## baddeleyite-type HfO₂, barium on the hafnium site next to carbon on the oxygen site, charge +1, spin 1/2, on the O site with 3 Hf at a mean 2.08 Å, about C1 symmetry, nucleus: Hf with 6 O at 2.07 to 2.22 Å and 1 C at 2.37 Å, 2.37 Å from the atom with the most spin
DD-PBE0 on HSE06 geometries results
remark: this charge is never the stable one; the isotropic part lacks core polarization
A_iso(¹⁷⁷Hf): -14.8 MHz
dipolar ¹⁷⁷Hf hyperfine coupling constant T (A∥ = a_iso + 2T): 1.84 MHz

## model 2 of the amorphous SiO₂/amorphous InGaZnO₄ heterostructure, Si atom (bonded to 3 O at 1.59 Å and 1 F at 1.64 Å; bonded to the added F; 1.7 Å into the amorphous SiO2 from the interface) at an O vacancy with added F (charge +1; 0.5 Å into the amorphous SiO2 from the interface) in a stack
HSE06 results
remark: one small model of the interface; includes a wider rearrangement of the stack
ground-state intrinsic atomic orbital charge q_IAO of Si: 1.89 e

## monoclinic Ga₂O₃, zinc on the gallium site next to zirconium on the gallium site, in its lowest form at each charge
r²SCAN results
remark: not checked against measurements
relaxation volume in charge state 0: 12.0 Å³
slope of the defect formation energy versus biaxial strain in the (001) plane (tensile positive) for charge state 0: -182 meV/%
strain derivative of the defect formation energy under uniaxial tension along [100], charge state 0: -42 meV/%

## α-cristobalite SiO2(101) with 4.9 single silanols per nm², etch step (*O)SiF3 + HF(g) + H2O(g) → *OH + H2O(g) + SiF4(g) (HF breaking the last Si-O back bond, with H2O as the proton's relay; once the site has reacted with 2 HF), 1.63 nm² cell
transition-state theory on ωB97M-V//r²SCAN+rVV10 results
remark: r2SCAN+rVV10 missed its lab check on barriers; the products lie above the transition state
log10 of the rate coefficient in s⁻¹ for crossing the activation barrier from an intermediate, 25 °C: -1.3
log10 of the rate coefficient in s⁻¹ for crossing the activation barrier from an intermediate, 250 °C: 4.7
log10 of the rate coefficient in s⁻¹ for crossing the activation barrier from an intermediate, 600 °C: 7.9

## cubic ordered AlSb₀.₁₂₅As₀.₈₇₅ in F4̄3m, manganese on the aluminum site, an ordered alloy, on the 16e site with 3 As + 1 Sb neighbours at a mean 2.49 Å
DD-RSH-CAM results
remark: a further charge may be stable; this method missed its lab check
maximum stable charge state: 0.00 e
lowest value of q among the stable charge states: -1 e

## SiH₂I₂* → SiHI₂* + H* on Si-terminated IrSi(011) (b < a < c) with 7.6 Si nm⁻² preadsorbed, 1.57 nm² cell
r²SCAN+rVV10//rev-vdW-DF2 results
remark: the same calculation in rev-vdW-DF2 missed its lab check on clean surfaces' barriers; it binds differently on the clean surface
E_TS(covered) − E_TS(clean), both relative to the gas phase: 0.37 eV

## the aqueous cleavage of the Ti-O bond of Ti(OH)3-OTi(OH)3 (a cluster model of TiO2) by HBr, 3 further explicit waters, etchant at 1 mol/L, its parts already together, a path on which the metal first binds the new group
PBE0-D3(BJ)/SMD//B3LYP-D4 results
remark: this method missed its lab check; includes the metal's uptake of water; the metal may hold too few waters; forms with a further bridge, which can be much lower, were left out
reactant-complex free energy at 25 °C, referenced to the free reactants: -24.9 kJ mol⁻¹
Gibbs energy of activation Δ‡G for TS1 measured from the isolated reactants (formation of the Ti-Br bond, 25 °C): 20.7 kJ mol⁻¹
relative Gibbs energy ΔG of the intermediate (bond uncleaved, incoming non-water group bound to the metal, 25 °C, separated reactants as zero): 17.3 kJ mol⁻¹

## WN in Pm-3m, Mg on W's site, rich limits set by the pure elements or spontaneous vacancies, ignoring other compounds
PBEsol on r²SCAN geometries results
remark: not checked against measurements
defect formation energy of dissolved Mg, W-rich chemical potentials, bulk Mg reference: 1.41 eV
defect formation energy of dissolved Mg, N-rich chemical potentials, bulk Mg reference: 0.32 eV

## Zr(NEtMe)4 adsorbed on 4H-SiC(0001), with one H on each top Si atom, coverage 0.64 per nm², intact
r²SCAN+rVV10 results
adsorbate charge state from Bader charge analysis (net charge, electron gain negative): -0.02 e
ΔE_vac on adsorption: -0.01 eV

## a-Al₂O₃ with OH coverage of 7.2 nm⁻², N atom (in C11H24N3Zr; bonded to H, 2 C and Zr; donating an H bond to O) of reacted ZrCp(NMe2)3 (turned into C11H24N3Zr (with H from the slab, on O)), coverage 0.45 per nm²
HSE06 ΔSCF on r²SCAN+rVV10 geometries results
remark: not checked against measurements; one small patch, and a learned potential made the glass; the surface is metastable, as it has a lower form; other products may be lower
ΔBE N 1s vs. isolated ZrCp(NMe2)3 molecule (N bonded to 2 C and Zr, 3-atom average): 2.09 eV

## hexagonal La₂O₃, interstitial hydrogen next to interstitial hydrogen, charge 0, C2h symmetry, atom: the other of the defect's two H, with 1 H and 3 La as neighbours
r²SCAN results
single-atom spring constant k_max along the stiffest direction with all other atoms clamped: 33.7 eV/Å²
second-largest eigenvalue of the single-atom Hessian (all other atoms frozen): 1.68 eV/Å²
on-site force constant along the softest direction (all other atoms fixed): 1.52 eV/Å²
decrease in harmonic zero-point energy on replacing hydrogen with deuterium: 64 meV

## vacancy on the C site near the SiO₂-on-4H-SiC(11̄00) interface, 2.1 Å into the 4H-SiC from interface 2, at a site bonded to 4 Si
HSE06 results
remark: one site in one model; the defect moves or rebonds away from this site; this method missed its lab check; includes rebonding
ε_vert(+2 → +1) − E_VBM of 4H-SiC: 2.50 eV
reorganisation energy released in charge state +1 after vertical charge transition from +2: 0.83 eV
ε_vert(+1 → +2) − E_VBM of 4H-SiC: 0.78 eV
reorganisation energy released in charge state +2 after vertical charge transition from +1: 0.88 eV
ΔQ (+2/+1): 4.3 amu^½ Å

## the reaction Al(C2H5)Cl2* → AlCl2* + C2H5* on Al-terminated Ni2Al3(10-11)
RPBE//rev-vdW-DF2 results
activation energy (E_a) relative to the adsorbed reactant state: 0.98 eV
TS energy vs. gas-phase reactant: -0.60 eV

## ZrI₄ → AlI₃ → H₂ thermal ALD cycle for ZrAl₃ on Al-terminated D0₂₃-ZrAl₃(110), doses: 10 Pa for 2 s then 100 Pa for 10 s then 100 Pa for 10 s, with 5 s purges
a mean-field microkinetic model on optB88-vdW//rev-vdW-DF2 (worse than guessing on published processes) results
remark: this model missed its lab check; saturation is unsure, as dense layers rebuild the surface; no growth of ZrAl3; that may be false, as this functional puts deposition too far uphill
net Al deposition per ALD cycle at 200 °C: -0.012 atoms/nm²
net Zr deposition per ALD cycle at 200 °C: 0.00 atoms/nm²

## monoclinic ZrO₂, lanthanum on the zirconium site next to nitrogen on the oxygen site, charge +1, spin 1/2, on the O site with 3 Zr at a mean 2.09 Å, about C1 symmetry, nucleus: Zr with 6 O at 2.06 to 2.29 Å and 1 N at 2.31 Å, 2.31 Å from the atom with the most spin
HSE06 results
remark: the isotropic part lacks core polarization
⁹¹Zr anisotropic hyperfine coupling constant b (A∥ = a + 2b): 0.66 MHz

## the gas-phase protolysis RhCp(CO)2 + CH3SH → Rh(CH3S)(CO)2 + CpH
ωB97X-D3(BJ) results
ΔS_rxn at 298 K and 1 bar: -1.7 J/(mol K)
reaction zero-point energy change ΔE_ZPE: 2.3 kJ mol⁻¹

## 2H-WS₂ in P6₃/mmc, carbon on the sulfur site next to carbon on the sulfur site, 2H polytype, at the measured lattice, charge 0, D3h symmetry, local vibrational mode: the 2nd highest of 5, shared by the defect's C and C
RPBE results
harmonic frequency: 675 1/cm

## the reaction WCl* → W* + Cl* on Si-terminated tetragonal WSi2(112) precovered with 4.8 I per nm², 1.24 nm² cell
optB88-vdW//rev-vdW-DF2 results
remark: the same calculation in rev-vdW-DF2 missed its lab check on clean surfaces' barriers; the saddle has no imaginary mode on a rigid slab; the surface itself rearranges; the layer rearranges into a higher form than its reference, and a lower one may exist
activation energy (E_a) relative to the adsorbed reactant state: 0.41 eV
E_TS(covered) − E_TS(clean), both relative to the gas phase: -0.18 eV

## Si₀.₅Ge₀.₅(100)-(2×1):Cl (one Cl per dimer atom), etch step (*Si)SiCl3 + *Ge-Cl → *Si-*Ge + SiCl4(g), where the two that stay were already bonded before the step (SiCl4 leaving, with a neighbour's Cl; once the site has reacted with 2 HCl), at the Si that starts bonded to Cl at 2.04, Cl at 2.04, Cl at 2.04 and Si at 2.38 Å, whose 2.38 Å bond breaks, 1.22 nm² cell
r²SCAN+rVV10 results
remark: this method missed its lab check on barriers; includes the strain of a crowded layer; one random arrangement of the alloy
ΔE‡: 1.40 eV

## layered hexagonal (held flat) AlN with Ca on 8.33% of the cation sites and Zr on 8.33% of the cation sites, clamped to the wurtzite phase's (0001) plane at +1% biaxial strain, one quasi-random Al40Ca4Zr4N48 cell
LDA results
remark: not checked against measurements
ΔE relative to the wurtzite film: 256.6 meV per formula unit

## monoclinic InGaZnO₄ in P2/m, tungsten on the indium site next to a gallium-site vacancy, with its cations ordered, on the In site with 6 O neighbours at a mean 2.19 Å, net spin 1 μB at charge +1 and 0 μB at charge 0, in a metastable form at charge +1
HSE06 results
remark: the same atoms are lower as another defect; such values missed their lab check
free-to-bound emission linewidth at 0 K (electron capture in charge state +1): 0.48 eV

## Zn diffusion in bulk fcc Ir
RPBE results
remark: the same calculation in r2SCAN missed its lab check
migration energy of the Zn–vacancy pair on Ir sites: 2.33 eV

## loss of one H atom from adsorbed AlH₂Cl to the Al/Ru-terminated RuAl(110) surface, leaving AlHCl* and H*
r²SCAN+rVV10//rev-vdW-DF2 results
remark: the same calculation in rev-vdW-DF2 missed its lab check; the slab's lower magnetic state isn't used
activation energy (E_a) relative to the adsorbed reactant state: 0.03 eV
TS energy vs. gas-phase reactant: -4.32 eV

## C in Fd-3m, In on C's site at the intrinsic stacking fault on (111), charge 0, with its carrier, as in a heavily doped crystal
HSE06 on r²SCAN geometries results
remark: not checked against measurements
segregation energy at the site closest to the fault plane (negative = bound): -0.841 eV